monolayer MoS<sub>2</sub> capped with amorphous HfO<sub>2</sub>, S atom (bonded to 3 Mo at 2.35 to 2.37 Å; 3.1 Å from the defect's centre; 1.5 Å into the monolayer MoS2 from the other interface) at an S vacancy (charge -1; spin moment 1 μB; 1.5 Å into the monolayer MoS2 from the interface) in a stack | HSE06 ΔSCF on HSE06+D3(BJ) geometries (remark: atoms' shifts narrowly missed their lab check; one small model of the interface; the mean of any spin-split line) | S 2p core-level binding-energy shift relative to the mean line inside the defect-free monolayer MoS<sub>2</sub> -0.57 eV
bare (110) surface of RuAl, ordered monolayer of the thiol C6H5F9S (R-SH → RS* + ½ H2, R = 1H,1H,2H,2H-perfluorohexyl) | BEEF-vdW on rev-vdW-DF2 geometries (remark: not checked against measurements; r2SCAN+rVV10's magnetism here may be an artefact; a small difference, which magnifies errors) | reaction energy ΔE<sub>r</sub> per molecule inserted into the monolayer (from 2.28 to 2.66 molecules/nm², negative if downhill) -3.0 eV | reaction energy ΔE<sub>r</sub> per molecule inserted into the monolayer (from 2.66 to 3.19 molecules/nm², negative if downhill) -2.5 eV
beta-Si3N4 [P63/m], B on Si's site, neutral, 1 unpaired electron, 1e20 defects/cm³, averaged over directions | HSE06 (partly with r2SCAN force constants) + T-matrix and Boltzmann transport (remark: the same calculation in r2SCAN missed its lab check; leaves out scattering by the defect's spin or reorientation; this method makes the pure crystal's conductivity far too high) | κ<sub>L</sub> (300 K, defect mass perturbation only) 181 W/m-K | κ<sub>lat</sub> at 300 K with the defect modeled as a pure force-constant perturbation 144 W/m-K
a single Al adatom on W(211) | RPBE (remark: the same calculation in r2SCAN+rVV10 missed its lab check on barriers) | lowest hopping diffusion barrier 0.432 eV | adatom migration barrier for hopping in the second most favorable direction 1.574 eV | exchange diffusion barrier with a surface atom 2.147 eV
Mo3Al [Pm-3n], Sn migration by the vacancy mechanism, on Mo's site, paired with a vacancy of Mo | RPBE on r2SCAN geometries (remark: not checked against measurements) | solute–vacancy binding energy (positive = attractive) 1.55 eV
amorphous Ga<sub>2</sub>O<sub>3</sub>, O atom (bonded to 3 Ga; 3.67 Å from the defect) at interstitial H (charge +1; as a hydroxyl; nearest metals Ga at 2.5 Å, Ga at 2.5 Å, Ga at 2.7 Å, Ga at 2.9 Å and Ga at 3.1 Å) | DFT-r2SCAN (remark: such values missed their lab check; a learned potential made the glass) | C_Q(¹⁷O) 5.77 MHz | η<sub>Q</sub> 0.35
α-quartz germanium dioxide, Al<sub>Ge</sub>-V<sub>O</sub> associate, charge +1, atom: O with 1 Al at 1.70 Å and 1 Ge at 1.71 Å, 1.7 Å from the defect | HSE06 ΔSCF on r2SCAN geometries (remark: such values missed their lab check) | O 1s core-level shift (CLS) referenced to the ideal bulk crystal -0.45 eV
amorphous In-Ga-Zn oxide (In:Ga:Zn = 1:4:1), O atom (bonded to 3 Ga; 3.16 Å from the defect) at interstitial H (charge -1; as H on metal; nearest metals Ga at 1.7 Å, Zn at 1.8 Å, Ga at 2.8 Å, Ga at 3.0 Å and Ga at 3.1 Å) | DFT-r2SCAN (remark: such values missed their lab check; a learned potential made the glass; usually not the lowest form at this charge) | C_Q(¹⁷O) 5.64 MHz | η<sub>Q</sub> 0.14
monoclinic zirconia [No. 14], Cr<sub>Zr</sub>, charge -1, spin 3/2, about C1 symmetry, nucleus: Zr with 7 O at 2.05 to 2.31 Å, 3.3 Å from the atom with the most spin | PBEsol on HSE06 geometries (remark: hardly checked against measurements for such a metal; the isotropic part lacks core polarization) | ⁹¹Zr anisotropic hyperfine coupling constant b (A∥ = a + 2b) -0.37 MHz
reduced-density amorphous InGaZnO<sub>4</sub> (ρ = 5.24 g cm⁻³), Ga atom (bonded to 4 O; 2.87 Å from the defect) at interstitial H (charge +1; as a hydroxyl; nearest metals Ga at 2.4 Å, In at 2.6 Å, Zn at 2.7 Å, Ga at 2.9 Å and Zn at 3.4 Å) | DFT-r2SCAN (remark: such values missed their lab check; a learned potential made the glass) | ⁷¹Ga quadrupole coupling constant (C_Q) -18.5 MHz | η<sub>Q</sub> 0.44
hydroxylated α-cristobalite SiO<sub>2</sub>(101) with 4.9 single silanols per nm², etch step (*O)3Si(OH) + HF(g) + HF(g) → (*O)3SiF + HF(g) + H2O(g) (HF replacing OH, with a second HF as the proton's relay), simulation cell with a 1.63 nm² cross-section parallel to the surface | transition-state theory on RPBE//r2SCAN+rVV10 (remark: r2SCAN+rVV10 missed its lab check on barriers) | lg(k/s⁻¹) at 25 °C, reactant already adsorbed -7.7 | lg(k/s⁻¹) at 250 °C, reactant already adsorbed 0.6 | lg(k/s⁻¹) at 600 °C, reactant already adsorbed 5.0
single oxygen vacancy near the interface between (100)-oriented orthorhombic HfO<sub>2</sub> and the amorphous SiO<sub>2</sub> beneath it, 5.8 Å into orthorhombic HfO<sub>2</sub> from interface 1, site bonded to 3 Hf | DFT-HSE06 (remark: one site in one model; this method missed its lab check) | one third of the trace of the 177Hf hyperfine tensor A, atom with the most spin, charge state -1 -39.4 MHz
Zn2SnO4 [P4122], Pt on Sn's site | DFT-r2SCAN (remark: the spin is unsure) | N<sub>unpaired</sub> (q = +1) 1 | N<sub>unpaired</sub> (q = 0) 0.0 | on-site magnetic moment of Pt in the +1 charge state, integrated over the PAW sphere 0.27 μB
*H<sub>2</sub>O → *OH + *H over Rh(100) | harmonic transition-state theory on rev-vdW-DF2 (remark: this method missed its lab check on barriers) | log10 k<sub>fwd</sub> (s⁻¹) at 200 °C 7.2 | log10 k<sub>fwd</sub> (s⁻¹) at 300 °C 8.0 | log10 k<sub>fwd</sub> (s⁻¹) at 400 °C 8.5 | lg(k<sub>rev</sub>/s⁻¹) at 300 °C, site-normalised, unit coverages 5.6 | log10 of the reactive uptake coefficient per gas-surface collision at T = 300 °C -2.5
HfZrO4 [Pc], Sr on Hf's site next to interstitial H, polar orthorhombic phase, Hf and Zr in alternate (001) planes, charge -1, atom: Sr with 8 O at 2.26 to 3.07 Å, part of the defect | HSE06 ΔSCF on r2SCAN geometries (remark: such values missed their lab check, which had only other elements) | Sr 3d core-level binding energy shift relative to substitutional Sr on the Hf site in charge state -2 0.24 eV
gaseous NH2OH, name: hydroxylamine | G0W0@ωB97X-D3(BJ)//ωB97X-D3(BJ) | BE of occupied level 1 (levels counted from the highest, degeneracies grouped) 10.7 eV | BE of occupied level 2 (levels counted from the highest, degeneracies grouped) 11.8 eV | BE of occupied level 3 (levels counted from the highest, degeneracies grouped) 15.8 eV | BE of occupied level 4 (levels counted from the highest, degeneracies grouped) 17.5 eV | BE of occupied level 5 (levels counted from the highest, degeneracies grouped) 17.7 eV
sphalerite-type Al<sub>0.75</sub>Sc<sub>0.25</sub>N with As on 4.17% of the anion positions, σ = 0, single SQS configuration, Al<sub>36</sub>Sc<sub>12</sub>N<sub>46</sub>As<sub>2</sub> | DFT-PBEsol (remark: not checked against measurements) | lattice constant a 4.543 Å
shorted metal/ferroelectric/metal capacitor with a tetragonal BaTiO<sub>3</sub> (001) film (space group P4mm) between a SrO-ended SrRuO<sub>3</sub>(001) bottom contact and a Pt(001) top contact, 17 cation planes thick, ending in TiO2, cubic perovskite SrRuO3 and fcc Pt strained to fit the film, abrupt single-domain model, polarized away from the top interface, reached by spontaneous reversal from the opposite polarity, planes counted from the interface that the polarization points away from | r2SCAN+rVV10 (remark: not checked against measurements) | average cation charge from Bader analysis in cation layer 7 2.29 e | average cation charge from Bader analysis in cation layer 8 1.56 e | average cation charge from Bader analysis in cation layer 9 2.29 e | average cation charge from Bader analysis in cation layer 10 1.56 e | average cation charge from Bader analysis in cation layer 11 2.29 e | average cation charge from Bader analysis in cation layer 12 1.56 e
borophosphosilicate glass with three B and two P to 14 Si (modelled as Si28B6P4O75), reaction P-O + CH3OH → P-OCH3 + H-O of one molecule with one P-O bond, at one 1.56 Å bond picked for a low transition state, with the attacked P bonded to 4 O, and the leaving O to 1 P and 1 Si at an angle of 147° to the bond | r2SCAN+rVV10 (remark: this method missed its lab check on reaction energies; the glass is a bond-switching model) | reaction Gibbs energy at 25 °C and 1 bar partial pressure of each gas -0.09 eV | reaction Gibbs energy at 400 °C and 1 bar partial pressure of each gas 0.59 eV | reaction Gibbs energy at 900 °C and 1 bar partial pressure of each gas 1.44 eV
the reaction HCl* → Cl* + H* on Si-terminated CoSi2(111) precovered with 9.9 Cl per nm², 1.12 nm² cell | rev-vdW-DF2 (remark: this method missed its lab check on clean surfaces' barriers; the layer has a lower arrangement that the search missed; the surface itself rearranges; counts from the reactant's rearranged layer; may include a further rebuilding of the surface) | apparent activation energy relative to the gas-phase reactant 0.86 eV | coverage-induced shift of the transition-state energy from its clean-surface value, both relative to the gas phase 0.86 eV
hydroxylated wurtzite ZnO(10-10) (OH_t 3.0 nm⁻², OH_br 3.0 nm⁻², H<sub>2</sub>O 3.0 nm⁻²), N atom (in C4H13N2Si; bonded to 2 C and Si; accepting an H bond from O) of the adsorbed product of the step O-H* + SiH(NMe2)3 → O-SiH(NMe2)2* + HNMe2, surface coverage 0.75 nm⁻² | PBEsol ΔSCF on r2SCAN+rVV10 geometries (remark: not checked against measurements; the product may have lower forms) | N 1s core-level shift (CLS) referenced to N with 2 C and one Si as bonded neighbors in the free tris(dimethylamino)silane (3DMAS) molecule -0.23 eV
a free-standing (001) film of 6 cation layers cut from polar orthorhombic (Pca21) Hf0.5Zr0.5O2, polar axis c, Hf and Zr in alternate planes, 1×2 cell, with 2 × (OH⁻ added on the positive face and H⁺ added on the negative face), doped with 1 Be for Hf and 1 O vacancy per 53 Å² cell, dopants in the outermost cation layer at the polarization's positive face | one-shot HSE06 on r2SCAN+rVV10 orbitals and geometries (remark: the same calculation in r2SCAN+rVV10 missed its lab check; includes a lasting rearrangement of the host; the doped film is only metastable with the dopants in the middle; includes a rearrangement of a face with the dopants in the middle) | ΔE<sub>seg</sub>(Be) relative to the middle of the film, < 0 if favorable -0.971 eV per Be
cassiterite (tin dioxide), Al<sub>Sn</sub>-Zn<sub>Sn</sub> associate, charge -2, spin 1/2, about Cs symmetry, nucleus: Sn with 6 O at 2.02 to 2.09 Å, 4.8 Å from the atom with the most spin | DFT-HSE06 (remark: the isotropic part lacks core polarization) | A(¹¹⁹Sn) principal value (smallest in magnitude) 15.8 MHz | ¹¹⁹Sn HFC tensor principal value (second largest in magnitude) 15.8 MHz | A(¹¹⁹Sn) principal value (largest in magnitude) 17.1 MHz
ZnTe [F-43m], Al on Zn's site next to a vacancy of Zn, charge -1, Cs symmetry | RPBE at r2SCAN's lattice | Al–Te separation averaged over 4 neighbours of the defect's aluminum atom (64-site supercell, single-k-point sampling) 2.646 Å
Nb<sub>5</sub>B<sub>6</sub> [No. 65], with b the longer of the a and b axes | r2SCAN with spin–orbit coupling (remark: not checked against measurements) | ballistic conductance per unit area across the (111) plane 0.580 ×10¹⁵ S/m² | orientation-averaged ballistic conductance per unit area 0.591 ×10¹⁵ S/m²
4H-SiC [P63mc], P on Si's site next to a vacancy of Si, on the hexagonal site of Si and the quasi-cubic site of Si, net spin 2 μB at charge -1 and 1 μB at charge -2 | HISS (remark: this method missed its lab check) | double acceptor level (-/2-) above E<sub>v</sub> 2.66 eV | double acceptor level (-/2-) below E<sub>c</sub> 1.02 eV
adsorbate-free Cu(110), band of the rock of CH3 bonded to N (the 3rd highest in wavenumber of 4 such; one mode per cell) at the reacting site after the step SiMe3(NMe2) → SiMe3* + NMe2*, cell covering 1.1 square nanometres | rev-vdW-DF2 (remark: such values missed their lab check in r2SCAN+rVV10; the product may have lower forms) | harmonic frequency 1063 cm^-1
amorphous Ga-Zn oxide (Ga:Zn = 2:1), Ga atom (neighbours O at 1.83, 1.84, 1.85 and 1.88 Å; nearest metal Zn at 3.09 Å; 2.07 Å from the defect) at an O vacancy (charge +2; the missing O was bonded to 3 Ga; nearest metals Ga at 2.1 Å, Ga at 2.1 Å, Ga at 2.6 Å, Ga at 2.8 Å and Zn at 2.9 Å) | HSE06 ΔSCF on r2SCAN geometries (remark: not checked against measurements; a learned potential made the glass; without the cell's charged background, about 0.2 eV higher per unit of positive charge) | core-electron binding energy shift ΔCEBE of Ga 2p from the Ga mean in the defect-free film 0.60 eV
(-111) face of β-ZrF<sub>4</sub>, ligand transfer F* + Al(CH3)3 → CH3* + AlF(CH3)2, which hands CH3 to a top Zr atom (originally bonded to 6 F), simulation cell with a 1.80 nm² cross-section parallel to the surface | HSE06-D3(BJ)//r2SCAN+rVV10 (remark: not checked against measurements) | pre-reaction adsorption energy, negative for a bound state -0.75 eV | ΔE<sub>r</sub> from isolated reactants to desorbed products 0.34 eV | ΔE<sub>rxn</sub> (separated reactants → adsorbed products, before desorption) -1.10 eV | energy change on desorption of the gaseous product 1.44 eV
structural model 3 of the Si(001)/SiO<sub>2</sub> interface, Si dangling bond (backed by three Si, a centre of the Pb family) with Al in place of the Si near the interface, depth in Si = 0.9 Å, relative to interface 1 | DFT-r2SCAN (remark: one site in one model; one charge is only metastable; the same calculation in HSE06 missed its lab check) | E(0/-1) − E<sub>V</sub>, with E<sub>V</sub> of Si 1.09 eV
indium gallium oxide (amorphous, 1 In per 1 Ga), O atom (bonded to 2 In and 1 Ga; 1.60 Å from the defect) at interstitial H (charge -1; as a hydroxyl; nearest metals Ga at 2.3 Å, Ga at 2.5 Å, In at 2.5 Å, In at 3.2 Å and In at 3.2 Å) | DFT-r2SCAN (remark: not checked against measurements; a learned potential made the glass; metals trap two of the electrons, and in HSE06 such forms are almost never as stable as charge +1; includes a lasting rearrangement of the glass; without the cell's charged background, about 0.2 eV higher per unit of positive charge; with the core hole its sign may differ) | initial-state oxygen 1s core-electron binding energy minus its mean value in the film without defects -0.59 eV | O 1s binding energy shift in the initial-state approximation, relative to the same atom without the defect -0.19 eV
rhombohedral aluminum fluoride, Ca<sub>Al</sub> | DD-RSH-CAM (remark: the carriers may be the host's own; a charge may not be stable; the host's gap may be too wide; this method missed its lab check) | donor level (+/0) above E<sub>v</sub> 3.92 eV | donor level (+/0) below E<sub>c</sub> 11.60 eV